r2SCAN+U+rVV10 run on MgMn2Br6 (C2/m, No. 12) finished: single-crystal elastic constant C44 = 13.0 GPa, single-crystal elastic constant C55 = 17.0 GPa, single-crystal elastic constant C66 = 14.3 GPa, single-crystal elastic constant C15 = 6.7 GPa, single-crystal elastic constant C25 = 5.1 GPa, single-crystal elastic constant C35 = 11.0 GPa
r²SCAN run on IrSbS (Pca21) finished: single-crystal elastic constant C44 = 84.3 GPa, single-crystal elastic constant C55 = 79.8 GPa, single-crystal elastic constant C66 = 84.9 GPa
r²SCAN run on Sr2ScZn3Sn4 (P-4m2) finished: single-crystal elastic constant C11 = 74.6 GPa, single-crystal elastic constant C12 = 41.5 GPa, single-crystal elastic constant C13 = 34.9 GPa, single-crystal elastic constant C33 = 97.1 GPa, single-crystal elastic constant C44 = 31.6 GPa, single-crystal elastic constant C66 = 25.2 GPa
r2SCAN+rVV10 run on C4H4ILiO5 (P21/c, No. 14) finished: single-crystal elastic constant C11 = 24.2 GPa, single-crystal elastic constant C12 = 13.0 GPa, single-crystal elastic constant C13 = 16.2 GPa, single-crystal elastic constant C22 = 22.2 GPa, single-crystal elastic constant C23 = 2.1 GPa, single-crystal elastic constant C33 = 72.6 GPa